Crystal, Space group, System, Method, Calculated band gap E_g [eV], observed
Ir₂NiCuAl₄, Amm2, -, WC, 0.00, -
TiCrP, P6̄2m, -, HSEsol, 0.00, -
Rb₂K₂CdBi₂, R3̄m, (101̄0) in-plane biaxial strain of +2%, DFT-HSE06, 0.74, -
Mg₂PdAl, P4/mmm, -1.2% axial strain in the [100] direction, DFT-HSE06, 0.00, -
Pb₃CdS₂Se₂, R3m, "under biaxial strain of -2.25% in the (112̄0) plane, other dimensions fixed", HSE12s, 0.82, -
Cu4P3Te4, P-1, -, TASK, 0.91, -
Li3PSe4, I-42m, -, vdW-DF3-opt1, 1.82, -
CsNa₂P, R3m, -, PBE0, 1.15, -
Si₃C₄, C2/m, shear strain of +3% between the [100] and [010] directions, DFT-r2SCAN, 0.89, -
InAlSb2, P3m1, -, DFT-PBEsol, 0.32, -
Pb₃SnTe₄, C2/m, (001) in-plane biaxial strain of -1%, DFT-HSE06, 0.71, -
Zr₂TiTaS₈, P3̄m1, cell parameters taken from Zr₂TiVS₈, r2SCAN+D3(BJ), 0.00, -
lithium arsenate (Li₃AsO₄), P4̄3n, -, PBE0-1/3, 7.64, -
tetragonal barium zirconium sulfide, -, -, DFT-HSE06, 1.80, "BaZrS3 (perovskite, Pnma): band gap 1.73 eV (direct, UV-Vis and photoluminescence)"
Rb₃K₂LiSb₂, R3̄m, -, DFT-HSE06, 1.15, -
BaSrAu2O8, P1, -, MN15, 3.85, -